hydroxylated α-cristobalite SiO₂(101) with 4.9 single silanols per nm², reaction O-Hf(C5H5)(NMe2)2* + O3 → O-Hf(NMe2)2(C5H5O3)* (oxidant's insertion; following O-H* + HfCp(NMe2)3 → O-Hf(C5H5)(NMe2)2* + HNMe2; the grafted Hf is bonded to one O of the surface), surface cell area 1.63 nm² by r2SCAN+rVV10 (remark: not checked against measurements; an electron probably moves on adsorption; its electronic state is in doubt; the surface has already gained unpaired spins) → adsorption energy before reaction (negative if bound) -0.68 eV
amorphous InGaZnO₄ (a-InGaZnO₄), O atom (bonded to 2 In and 2 Zn; 2.95 Å from the defect) at interstitial H (charge -1; as a hydroxyl; nearest metals Zn at 2.4 Å, Ga at 2.4 Å, Zn at 2.7 Å, In at 3.1 Å and In at 3.3 Å) by r2SCAN (remark: not checked against measurements; a learned potential made the glass; metals trap two of the electrons, and in HSE06 such forms are almost never as stable as charge +1; includes a lasting rearrangement of the glass; without the cell's charged background, about 0.2 eV higher per unit of positive charge; with the core hole its sign may differ) → initial-state O 1s core-level shift (CLS) from the mean O binding energy in the defect-free film -0.08 eV, initial-state chemical shift of the O 1s XPS binding energy from the same atom's defect-free value -0.44 eV
reaction PhEt* + O* → cyclo[C(CH2CH2)CHCHCHCHCH]* + OH* on Ru(10-15), PhEt: ethylbenzene by optB88-vdW//rev-vdW-DF2 (remark: not checked against measurements) → energy of reaction with all species adsorbed separately 0.05 eV